{"compound": "Ga3Co4Ge", "space_group": "Im-3m", "method": "r2SCAN meta-GGA", "volume [Å³/atom]": 12}